Computed values

Crystal & Space group & System & Method & Result \\
\hline
TiNb$_{2}$C$_{3}$ & P$\bar{3}$m1 & spin-orbit: if heavy & r2SCAN & ω$_{log}$ 31.8 meV; clean-limit λ$_{L}$ (r2SCAN, SOC-corrected where applicable) 42 nm; r2SCAN superconducting coherence length in the clean limit, including any spin-orbit correction 59 nm; spread of the SC gap Δ(k) over the FS (r2SCAN, incl. any SOC correction) 31 %; electron–phonon coupling constant times mean square phonon energy (r2SCAN, including any spin–orbit correction) 1364 meV² \\
Ti$_{3}$C$_{2}$Se & P6$_{3}$/mmc & - & r2SCAN & ω$_{log}$ 37.4 meV; electron–phonon coupling constant times mean square phonon energy in r2SCAN 278 meV² \\
Si$_{2}$B & I4$_{1}$/amd & spin-orbit: if heavy & r2SCAN & ω$_{log}$ 34.6 meV; clean-limit λ$_{L}$ (r2SCAN, SOC-corrected where applicable) 44 nm; electron–phonon coupling constant times mean square phonon energy (r2SCAN, including any spin–orbit correction) 864 meV² \\
In$_{2}$SbTe$_{4}$ & R$\bar{3}$m & - & PBEsol & ω$_{log}$ 7.1 meV; London penetration depth λ$_{L}$ in the clean limit 74 nm; clean-limit coherence length 1314 nm; λ⟨ω²⟩ 41 meV² \\